Sc3Al (space group P6_3/mmc); r2SCAN; density: 3.08 g/cc; energy above the convex hull of competing phases: -13 meV atom⁻¹; cohesive energy: 4.21 eV atom⁻¹; N(EF): 0.84 per eV per atom